Simulation summary

## FeCo7 in P-6m2, no. 187, +1.6% equibiaxial strain in (0001)
MEAM (force field) results
strain energy Es: 6.484 meV/atom
avg. in-plane stress (+ = tension): 5.614 GPa

## Sr2HfTiO6 in P4mm, no. 99, +4.5% equibiaxial strain in (001)
MACE-MPA-0+D3(BJ) (machine-learned potential) results
strain energy Es: 52.10 meV/atom
avg. in-plane stress (+ = tension): 13.14 GPa

## MoPt2 in Immm, no. 71, (001) biaxial strain, ε∥ = +2.4%, ε⊥ = 0
MEAM (force field) results
strain energy Es: 28.63 meV/atom
avg. in-plane stress (+ = tension): 11.83 GPa

## Ag2MnSiO4 in P-3m1, no. 164, +4.5% equibiaxial strain in (0001)
PBE+D3(BJ) results
remark: doubtful
strain energy Es: 52.03 meV/atom

## Al5Ga3Te4Se4, isolated sheet, under an in-plane biaxial strain of +0.8%
PET-OMat-S (machine-learned potential) results
strain energy Es: 1.008 meV/atom
mean in-plane stress (σxx + σyy)/2 (negative in compression): 0.581 N/m

## TaW6Mo in R-3m, no. 166, [0001]–[1-100] shear strain: +4.5%
PET-OMat-S (machine-learned potential) results
strain energy Es: 13.65 meV/atom
shear component of the stress tensor: 5.953 GPa

## PtNi2Al3 in Fmm2, no. 42, +1.2% [100] uniaxial strain
CHGNet 0.3.0 (machine-learned potential) results
strain energy Es: 0.735 meV/atom
tension-positive uniaxial stress: 1.410 GPa

## HgGaSSe, isolated sheet, under an in-plane biaxial strain of -1%
PET-OMat-S (machine-learned potential) results
strain energy Es: 1.223 meV/atom
mean in-plane stress (σxx + σyy)/2 (negative in compression): -0.723 N/m

## ZrSn3S8, isolated sheet, under an in-plane biaxial strain of +1.2%
PET-MAD-S 1.6 (machine-learned potential) results
strain energy Es: 3.185 meV/atom
mean in-plane stress (σxx + σyy)/2 (negative in compression): 1.061 N/m

## ZrSi3O8 in P3, no. 143, -0.8% [0001] uniaxial strain
r²SCAN results
strain energy Es: 0.600 meV/atom
tension-positive uniaxial stress: -1.131 GPa

## MgZnSi2O6 in Cm, -1% uniaxial strain along [010]
GGA-PBEsol results
strain energy Es: 1.063 meV/atom
tension-positive uniaxial stress: -3.137 GPa

## SiO2 in P6_222, no. 180, -2.4% equibiaxial strain in (0001)
non-SCC DFTB (tight binding) results
strain energy Es: 6.435 meV/atom
avg. in-plane stress (+ = tension): -3.285 GPa

## ScNbNi2 in Pm, -2.4% uniaxial strain along [100]
PET-OMat-S (machine-learned potential) results
strain energy Es: 0.809 meV/atom
tension-positive uniaxial stress: -0.850 GPa

## ordered Sn0.375Si0.125Ge0.5 in Cm, no. 8, -1% equibiaxial strain in (001)
WC results
strain energy Es: 1.760 meV/atom
avg. in-plane stress (+ = tension): -1.039 GPa

## Mg2ZnO3 in P-3m1, no. 164, -1.2% [0001] uniaxial strain
SevenNet-l3i5+D3(BJ) (machine-learned potential) results
strain energy Es: 1.048 meV/atom
tension-positive uniaxial stress: -2.942 GPa

## zinc-blende ZnS, (001) biaxial strain, ε∥ = +3%, ε⊥ = 0
GGA-PBE results
remark: doubtful
strain energy Es: 12.94 meV/atom

## BiSbTe3 in R3m, +1.5% uniaxial strain along [11-20], other dimensions held
LDA results
strain energy Es: 1.832 meV/atom
tension-positive uniaxial stress: 1.190 GPa

## WMoSe4, sheet, +1.6% biaxial strain in its plane
Stillinger-Weber (force field) results
strain energy Es: 7.012 meV/atom
mean in-plane stress (σxx + σyy)/2 (negative in compression): 2.169 N/m

## AgIn2Sn2 in I4/mmm, no. 139, uniaxial [110] strain of +2%, laterally clamped
GGA-PBEsol results
remark: doubtful
strain energy Es: 2.251 meV/atom

## Au3Ag5 in Pm, no. 6, +2% [100] uniaxial strain
SevenNet-l3i5 (machine-learned potential) results
strain energy Es: 1.346 meV/atom
tension-positive uniaxial stress: 1.181 GPa

## InAlO3 in R3c, no. 161, +1.5% [1-100] uniaxial strain
GGA-PBEsol results
strain energy Es: 1.957 meV/atom
tension-positive uniaxial stress: 4.251 GPa

## CsO3Cl in Pmn2_1, no. 31, (100) biaxial strain, ε∥ = +4.5%, ε⊥ = 0
LDA results
strain energy Es: 12.71 meV/atom
avg. in-plane stress (+ = tension): 2.333 GPa

## ordered In0.4Al0.6As in R3m, no. 160, -1.5% equibiaxial strain in (0001)
PET-OMat-S+D3(BJ) (machine-learned potential) results
strain energy Es: 4.824 meV/atom
avg. in-plane stress (+ = tension): -2.093 GPa

## Zn2NCl in R3m, no. 160, +2% equibiaxial strain in (0001)
PBE+D3 results
strain energy Es: 7.493 meV/atom
avg. in-plane stress (+ = tension): 3.583 GPa

## ordered MgSe0.75Te0.25 in Cm, no. 8, -3% equibiaxial strain in (001)
PET-MAD-S 1.6 (machine-learned potential) results
strain energy Es: 10.27 meV/atom
avg. in-plane stress (+ = tension): -2.019 GPa

## GeSi4C7 in P-6, no. 174, [11-20]–[1-100] shear strain: +2.25%
PET-MAD-S 1.6+D3(BJ) (machine-learned potential) results
strain energy Es: 3.999 meV/atom
shear component of the stress tensor: 4.090 GPa

## ordered Ge0.25Si0.75O2 in C2, no. 5, +0.5% equibiaxial strain in (001)
GGA-PBE results
strain energy Es: 0.082 meV/atom
avg. in-plane stress (+ = tension): 0.313 GPa

## FeCo2NiB4 in Pm, no. 6, uniaxial [010] strain of +2%, laterally clamped
GGA-PBEsol results
strain energy Es: 4.097 meV/atom
tension-positive uniaxial stress: 9.552 GPa

## Sc2O3 in R-3c, no. 167, -3% [1-100] uniaxial strain
GGA-PBEsol results
strain energy Es: 7.599 meV/atom
tension-positive uniaxial stress: -6.999 GPa

## Ba2FeNbO6 in P4/mmm, no. 123, [100]–[001] shear strain: +3.6%
SevenNet-l3i5 (machine-learned potential) results
strain energy Es: 4.837 meV/atom
shear component of the stress tensor: 3.080 GPa

## cubic MgPb2TeO6, +1.5% equibiaxial strain in (001)
PET-OMAD-S (machine-learned potential) results
strain energy Es: 4.089 meV/atom
avg. in-plane stress (+ = tension): 3.237 GPa

## InAlAsBi in Pmm2, no. 25, -2% equibiaxial strain in (100)
GGA-PBEsol results
strain energy Es: 7.288 meV/atom
avg. in-plane stress (+ = tension): -1.917 GPa